rev-vdW-DF2 gives Al(C2H5)I2 adsorbate on Al-terminated γ-TiAl (110) (remark: this method missed its lab check; some starts fell apart, so it may be short-lived) an adsorption energy, with more negative values meaning stronger binding of -1.97 eV and a formation energy referenced to solid Al and gas-phase CH4, HI and H2 of -2.50 eV. ωB97M-V//ωB97X-D3(BJ) gives the dissociation of Ag(N2)⁺ into Ag and N2⁺ in the gas phase (remark: not checked against measurements; unsure, as CCSD(T) disagrees) a dissociation energy (T = 0 K) of 9.25 eV. r2SCAN meta-GGA gives amorphous indium gallium zinc oxide (In:Ga:Zn = 4:2:3 in atomic ratio) with interstitial hydrogen (q = +1, hydroxyl with O–Ga = 1.89 Å and O–Zn = 1.93 Å, next O at 1.77 Å from H) (remark: a learned potential made the glass; this method's wavenumbers just missed their lab check) an O-H stretching mode frequency (harmonic) of 3158 cm⁻¹, a R_O-H of 0.995 Å and a Bader charge of H of 0.62 e. HSE06 ΔSCF on r2SCAN geometries gives an In atom (neighbours O at 2.05, 2.06, 2.13 and 2.14 Å; H at 1.92 Å; nearest metal Zn at 3.06 Å; 1.92 Å from the defect) at an O vacancy holding two H (charge +2; as one H on metal and a hydroxyl; the missing O was bonded to 3 In; nearest metals In at 2.1 Å, In at 2.1 Å, In at 2.3 Å, In at 3.4 Å and In at 3.6 Å) in amorphous In-Zn mixed oxide with a molar In-to-Zn ratio of 5:1 (remark: not checked against measurements; a learned potential made the glass; includes a lasting rearrangement of the glass; without the cell's charged background, about 0.2 eV higher per unit of positive charge) an In 3d core-level shift (CLS) from the mean In binding energy in the pristine film of 0.15 eV. r2SCAN with HSE06 band edges gives a F interstitial defect in baddeleyite (ZrO2) (remark: a lower state may be missing; the guest may have taken a host atom's site; the host's gap may be too narrow; the carriers probably lie mostly on the host's atoms) a transition level ε(1+/3+) measured from the VBM of 0.70 eV, a transition level ε(1+/3+) measured down from the CBM of 4.51 eV, a transition level ε(1-/1+) measured from the VBM of 1.74 eV and a transition level ε(1-/1+) measured down from the CBM of 3.47 eV. HSE06 on r2SCAN geometries gives an O atom (bonded to 4 In; 3.42 Å from the defect) at interstitial H (charge +1; as a hydroxyl; nearest metals In at 2.5 Å, In at 2.7 Å, Ga at 2.7 Å, In at 2.8 Å and In at 2.9 Å) in a-InGaZnO (In:Ga:Zn = 10:1:1) (remark: such values missed their lab check; a learned potential made the glass; includes a lasting rearrangement of the glass) a NQCC C_Q for ¹⁷O of 1.59 MHz. ωB97M-V//ωB97X-D3(BJ) gives Br atom loss from gaseous BBr3(thf) upon electron attachment to leave BBr2(thf)⁻ as weakly associated fragments (thf: tetrahydrofuran) (remark: not checked against measurements) a thermochemical onset at 0 K of 3.10 eV. PBEsol on rescaled r2SCAN geometries predicts that a suspended 1.55 nm diameter [111]-oriented nanowire of intermetallic RhAl (Pm-3m) (74 atoms per unit cell, composition Al37Rh37, T = 300 K, transport along the wire axis) (remark: not checked against measurements; a slightly lower magnetic state may exist; the k-mesh may miscount a channel) has a ballistic-limit conductance (chemical potential shift Δμ = -0.2 eV) of 9.41 G₀, a ballistic-limit conductance (chemical potential shift Δμ = -0.1 eV) of 9.98 G₀, a ballistic-limit conductance (chemical potential shift Δμ = +0.1 eV) of 5.28 G₀ and a ballistic-limit conductance (chemical potential shift Δμ = +0.2 eV) of 5.28 G₀. r2SCAN-D4//ωB97X-D3(BJ) gives the gas-phase dissociative ionization e⁻ + Mo(NtBu)(NH2)2 → Mo(NH2)2⁺ + NtBu + 2 e⁻ (remark: not checked against measurements; a ground state's spin is unsure) a thermochemical onset at 0 K of 11.08 eV. RPBE-D3//r2SCAN+rVV10 gives the SiH4/amorphous SiO2 adsorption system, dried surface with strained, exposed silicon and 1.4 free OH per nm² (coverage 0.69 per nm², reacted: split into SiH3 (on O) and H (on Si), 1 Si-H bond opened) (remark: the same calculation in r2SCAN+rVV10 missed its lab check; one small patch, and a learned potential made the glass; the surface is metastable, as it has a lower form; other products may be lower) an adsorption energy with surface reaction, referenced to the gas-phase molecule (exothermic negative) of -1.40 eV. r2SCAN+rVV10 predicts that interstitial C at the coincidence interface of Al-terminated θ-CuAl2(001) with two sheets of graphene (one solute atom per 1.08 nm², matched at 3:20 surface cells, rotated by 15°, graphene strained by 3.5% and -0.4%) (remark: not checked against measurements; an idealized interface, with no sites tried inside the graphene) has an interstitial segregation energy from bulk CuAl2 at the lowest-energy segregation site (negative if exothermic) of 0.07 eV. r2SCAN+rVV10//rev-vdW-DF2 gives the reaction Hdmpd* → dmpd* + H* on Ru(10-11) (Hdmpd: 2,4-dimethyl-1,3-pentadiene, dmpd: 2,4-dimethylpentadienyl) (remark: not checked against measurements) a ΔE_r (each adsorbed species calculated separately) of -0.73 eV. DFT (PBEsol) predicts that the (321) twin boundary in rutile TiO2 (remark: from thin grains and few k-points, so it can be tenths of an eV off; may depend on the cell's size; a lower structure may exist; the boundary is a wide layer) has an energy of the highest occupied state relative to the bulk valence-band top of -0.18 eV and a lowest unoccupied level with respect to the bulk conduction band bottom of 0.09 eV. ωB97M-V//ωB97X-D3(BJ) predicts that the gas-phase dissociation InMe2(NEtMe)⁻ → InMe2⁻ + NEtMe (remark: not checked against measurements) has a dissociation energy (T = 0 K) of 1.75 eV. rev-vdW-DF2//r2SCAN+rVV10 gives the etch step (*NH)2(*O)Si(OH) + HF(g) + H2O(g) → (*NH)(*O)SiF(OH) + *NH2 + H2O(g) (HF breaking the Si-N back bond, with H2O as the proton's relay) on amorphous Si2N2O with NH2, OH and NH surface densities of 1.7, 3.4 and 3.4 nm⁻², respectively (site: Si, initial bonds: O 1.62 Å, O 1.66 Å, N 1.70 Å, N 1.73 Å, bond broken: 1.73 Å, cell area: 1.18 nm²) (remark: not checked against measurements; one patch of a glass that a learned potential made; one site of one small amorphous model; the surface is metastable, as it has a lower form) an energy change on co-adsorbing the two unreacted molecules (negative means bound) of -1.36 eV and a ΔE_rxn (separated reactants → separated products, best site found) of -1.09 eV. r2SCAN+rVV10 gives wurtzite GaN with Zn on 12.5% of the cation sites and W on 4.17% of the cation sites (stress-free, one quasi-random Ga40Zn6W2N48 cell, single domain) (remark: this method missed its lab check) a piezoelectric charge constant d33 of 3.2 pm/V, a piezoelectric charge constant d31 of -1.6 pm/V, a piezoelectric charge constant d15 of -3.0 pm/V and a clamped-film piezoelectric coefficient d33,f along c of 2.30 pm/V. rev-vdW-DF2 predicts that gaseous CdI2 (from the crystal with space group P-3m1, 1 formula unit per primitive cell) has a μ of 0.00 D and a lowest harmonic vibrational frequency of 49 cm⁻¹. transition-state theory on r2SCAN+rVV10 predicts that bis(ethylbenzene)molybdenum adsorbed on a full inhibitor layer of pyridine (bound by pyridine → C5H4N* + ½ H2; 4.5 per nm²) on TiN (100), bare (1.78 nm² supercell, gas pressure 10 Pa) (remark: not checked against measurements; a structure isn't fully relaxed; its electronic state is in doubt; with estimated vibrations) has a log10 of the equilibrium fractional coverage of the molecular (non-dissociated) precursor state at 250 °C, ignoring its reactions of -8.7. DFT (PBEsol) gives HfO2, antipolar o-phase (Pbca), V on 12.5% and compensating vacancies on 3.12% of cation sites (zero external stress, random alloy modelled by one Hf27V4O64 SQS) (remark: not checked against measurements) a shortest cell edge in the pseudocubic setting of 4.943 Å, an intermediate axis length of the pseudocubic unit cell of 5.036 Å and a maximum pseudocubic lattice parameter of 5.189 Å. r2SCAN meta-GGA gives an In atom (bonded to 5 O; 3.25 Å from the defect) at an O vacancy holding one H (charge -1; as H on metal; the missing O was bonded to 3 In; nearest metals In at 1.7 Å, In at 1.9 Å, In at 2.4 Å, Ga at 3.4 Å and In at 3.4 Å) in amorphous In-Ga mixed oxide with a molar In-to-Ga ratio of 1:1 (remark: such values missed their lab check, which had only other elements; a learned potential made the glass; metals trap two of the electrons, and in HSE06 such forms are almost never as stable as charge +1) a ¹¹⁵In NMR quadrupolar coupling parameter C_Q of 160 MHz and an asymmetry η_Q of the quadrupole coupling tensor of 0.87. PBE0-D3(BJ) gives the gas-phase reaction Zr(NMe2)3(OSiH3) → Zr(NMe2)3 + OSiH3 a r(Zr-O), leaving ligand, reactant geometry of 1.986 Å, a Σ(Wiberg-Mayer bond orders) to the leaving ligand of 0.80, a relaxed bond force constant k_relaxed for the bond that dissociates of 295 N/m, a QTAIM charge of the leaving ligand in the reactant of -0.73 e and an electronic dissociation energy to unrelaxed fragments of 583 kJ/mol. PBE0-D3(BJ)//ωB97X-D3(BJ) predicts that the gas-phase dissociative ionization e⁻ + InF3(NCMe) → InF2(NCMe) + F⁺ + 2 e⁻ (NCMe: acetonitrile) (remark: not checked against measurements) has a thermochemical onset at 0 K of 22.05 eV. ωB97M-V//ωB97X-D3(BJ) predicts that the gas-phase insertion NbH3Cp2 + SiH2 → NbH2(SiH3)Cp2 (remark: this method missed its lab check on transition metals' reaction enthalpies) has a ΔH_rxn at 298 K of -267.4 kJ/mol, a reaction free energy ΔG at 100 °C and 1 bar of -205.2 kJ/mol, a reaction free energy ΔG at 200 °C and 1 bar of -188.5 kJ/mol, a reaction free energy ΔG at 300 °C and 1 bar of -172.0 kJ/mol and a reaction free energy ΔG at 400 °C and 1 bar of -155.5 kJ/mol. DFT (PBEsol) gives a SrTiO3/CaZrO3 superlattice (perovskite structure, (111) orientation) (3 and 1 cation planes in turn, stress-free, space group R3, pseudocubic axes a ≤ b ≤ c) (remark: the same calculation in r2SCAN+rVV10 missed its lab check; the cell is polar, so this may be a frozen ferroelectric's response; omits the quantum motion that keeps real SrTiO3 non-polar) a soft-mode frequency along the a axis of 171 cm⁻¹, a frequency of the b-polarised soft phonon of 170 cm⁻¹, a soft-mode frequency (E ∥ c) of 170 cm⁻¹, a soft-mode share of the a-axis lattice permittivity of 0.20, a fraction of the b-axis ionic permittivity due to the soft mode of 0.14 and a soft-mode dielectric strength normalised to the sum over all polar phonons (E ∥ c) of 0.16. r2SCAN meta-GGA gives rhodium telluride (RhTe2) (Pa-3) (cell and coordinates from the r²SCAN meta-GGA) a mean Fermi velocity v_F of 4.87 ×10⁵ m/s. scalar-relativistic CCSD(T) gives the H + V system (two neutral atoms in free space) (energies in the center-of-mass system, classical scattering by the repulsive branch of the lowest state identified) (remark: not checked against measurements) a momentum transfer cross-section σ_mt at a collision energy of 100 eV of 0.784 Å², a momentum transfer cross-section σ_mt at a collision energy of 300 eV of 0.355 Å², a momentum transfer cross-section σ_mt at a collision energy of 1000 eV of 0.114 Å² and a momentum transfer cross-section σ_mt at a collision energy of 3000 eV of 0.0309 Å². r2SCAN on HSE06 geometries gives the H–H complex (H_i–H_i) in hafnon (HfSiO4) (charge -1, spin 1/2, about C2 symmetry, nucleus: O with 1 Si at 1.64 Å and 2 Hf at 2.12 to 2.31 Å, 1.98 Å from the atom with the most spin, mean of 2 alike) (remark: this charge is never the stable one; the sign means little, as η is near 1) a C_Q(¹⁷O) of -2.69 MHz. CCSD(T)//ωB97X-D3(BJ) gives the gas-phase dissociative ionization e⁻ + EtCOOH → C2H5⁺ + HOCO + 2 e⁻ (parent molecule: propionic acid) a thermochemical onset at 0 K of 12.11 eV. r2SCAN on r2SCAN+rVV10 geometries predicts that a surface Ir atom (bonded to 9 Ir, and to Cl and Zr of the adsorbate; 0.1 Å above the adsorbate-free surface's top heavy atom) beside intact adsorbed ZrCl4 on bare Ir(111) (coverage 0.98 per nm²) has a ground-state q_Bader(Ir) of -0.02 e and a Bader charge on Ir in the core-hole state, including the charge of the hole of -0.16 e. r2SCAN+rVV10 predicts that a surface Al atom (bonded to 4 O; 2.9 Å below the adsorbate-free surface's top heavy atom) beside reacted CF2 (turned into CH2F2O (with H2O from the slab, with no bond to the surface)) on non-crystalline Al2O3 carrying 7.2 OH per nm² of surface (surface coverage 0.90 nm⁻²) (remark: one small patch, and a learned potential made the glass; the surface is metastable, as it has a lower form; other products may be lower) has a min. Al-O bond distance of 1.74 Å and a largest bonded Al–O distance of 1.82 Å. r2SCAN meta-GGA predicts that Ru on the Ga site in gallium nitride (GaN) has a Ru–N nearest-neighbour bond length for charge +3 of 1.88 Å, a displacement of Ru from the lattice site in charge state +3 of 0.05 Å, a Ru–N nearest-neighbour bond length for charge +2 of 1.90 Å, a displacement of Ru from the lattice site in charge state +2 of 0.08 Å, a Ru–N nearest-neighbour bond length for charge +1 of 1.95 Å and a displacement of Ru from the lattice site in charge state +1 of 0.08 Å. r2SCAN meta-GGA predicts that an O atom (bonded to 1 In and 3 Zn; 2.70 Å from the defect) at interstitial H (charge -1; as a hydroxyl; nearest metals In at 2.3 Å, Zn at 2.4 Å, Zn at 2.6 Å, In at 2.7 Å and Zn at 2.7 Å) in amorphous In-Zn mixed oxide with a molar In-to-Zn ratio of 1:3 (remark: such values missed their lab check; a learned potential made the glass; it may ionize in a larger cell; metals trap two of the electrons, and in HSE06 such forms are almost never as stable as charge +1) has a NQCC C_Q for ¹⁷O of -1.62 MHz and an asymmetry η_Q of the quadrupole coupling tensor of 0.36.